Computed values

| Crystal | Symmetry | System | Method | Remark | Result | experiment |
|---|---|---|---|---|---|---|
| Rh₃Sb | Pm-3m | +2.4% biaxial strain in the (001) plane | LDA | - | volume 15 Å³ per atom | - |
| Ni₆SnTa | P4/mmm | -1% biaxial strain in the (110) plane | r2SCAN | - | computed energy band gap 0.0 eV | - |
| B₄HfY | Immm | - | SevenNet-0 (machine-learned potential) | without LO-TO splitting | highest optical phonon frequency at Γ 677 1/cm | - |
| Ir₃NbW₂ | P4/mmm | - | PBEsol+DMFT | - | largest local d moment surviving at long times in the paramagnet 0.094 μ_B; largest instantaneous d-electron local moment 1.712 μ_B; quasiparticle mass enhancement 1.024 | - |
| CuInPd₂ | P4/mmm | - | HSE06 | - | formation enthalpy -0.6 eV atom⁻¹ | - |
| Cs2GaScO4 | P2/m | - | LDA | - | computed energy band gap 2.0 eV | - |
| Ba2Ga3Si | P-6m2 | - | r2SCAN+SOC | - | density of states N(E) averaged over approximately E_F ± 0.2 eV 0.531 states/eV per atom | - |
| NbWSi | Pnma | on the lattice of HfWSi | HISS | - | density of states N(E) averaged over approximately E_F ± 0.4 eV 0.476 states/eV per atom | - |
| NiTi martensite | - | - | TASK | - | computed energy band gap 0.0 eV | band gap 0 eV (martensite, metallic, no gap) |
| ordered W₀.₂₅Mo₀.₇₅S₁.₅Te₀.₅ | P3m1 | +2.4% biaxial strain in the (0001) plane | rev-vdW-DF2 | doubtful: the gap is so narrow that the bands may be crossed or inverted | computed energy band gap 0.1 eV | - |
| ordered K₀.₅Rb₀.₅IBr₀.₅Cl₀.₅ | P1 | - | MGGAC | doubtful | electron band mass 1.09 m_e | - |
| Mg₃Rh₄V | R-3m | - | r2SCAN | - | ρ_calc 7.773 g/cm3; ⟨d_NN⟩ 2.578 Å; unit-cell edge length a 4.337 Å; unit-cell parameter c 21.07 Å; average nearest-neighbor distance at the 8-coordinate V site 2.596 Å | - |